DFT results

Task: estimate the r2SCAN on HSE06 geometries result for Ag on Zn's site next to Na on Zn's site in wurtzite ZnO (P63mc) (charge -1, spin 1/2, about Cs symmetry, nucleus: O with 3 Zn at 1.93 to 1.97 Å and 1 Ag at 2.12 Å, 2.12 Å from the atom with the most spin) (remark: sensitive to the k-mesh; in a test radical the isotropic part was over 25% off the all-electron value).
Answer: isotropic ¹⁷O HFCC -15.4 MHz and anisotropic ¹⁷O hyperfine coupling constant b (A∥ = a + 2b) -14.7 MHz

Q: What does DFT (r2SCAN) give for a regular Si-Si bond with added H and F near the interface of nitrided SiO2 on Si(001) (1.2 Å into the Si from interface 1) (remark: one site in one model; this method missed its lab check)?
A: The Si-H bond distance, charge state 0 is 1.517 angstrom, the harmonic Si-H stretch frequency at charge 0 is 1972 cm-1, the anharmonic ν(Si-H), q = 0 is 1889 cm-1, the harmonic Si-D stretch wavenumber at charge state 0 is 1419 cm-1 and the anharmonic fundamental Si–²H stretch wavenumber, charge state 0 is 1375 cm-1.

Q: What does HSE06 (partly with r2SCAN force constants) + T-matrix and Boltzmann transport give for scandium replacing carbon (ScC) in 4H-SiC (#186) (4H, Sc displaced from the h C lattice site like an interstitial adjacent to a vacancy, +3 charge state, 2 unpaired electrons, no free-carrier scattering, defect density 1×10²⁰ /cm³) (remark: the same calculation in r2SCAN missed its lab check on dopants that give free carriers; the defect's scattering is probably a little low; leaves out scattering by the defect's spin or reorientation; from a small supercell, whose images affect the defect strongly)?
A: The mean defect-induced phonon scattering rate at 2 THz is 0.99 ns⁻¹, the mean defect-induced phonon scattering rate at 3 THz is 8.4 ns⁻¹, the mean defect-induced phonon scattering rate at 4 THz is 88 ns⁻¹, the mean defect-induced phonon scattering rate at 6 THz is 150 ns⁻¹, the mean defect-induced phonon scattering rate at 8 THz is 220 ns⁻¹ and the mean defect-induced phonon scattering rate at 12 THz is 220 ns⁻¹.

Task: estimate the ωB97M-V/SMD//B3LYP-D4 result for the aqueous SiF$_3$-OSiH$_3$ + HF$_2$⁻ reaction (Si–O cleavage, SiO$_2$ cluster model) (no explicit water beyond the model, etchant concentration 1 mol·L⁻¹, associative mechanism) (remark: this method missed its lab check; no saddle was found, so a constrained structure stands in for it; with so few waters the separated reactants lie too high, so the etchant seems too reactive).
Answer: G$_{rel}$ of the 1st TS (forming Si–F bond, 25 °C, zero at separated reactants) 17.9 kJ mol⁻¹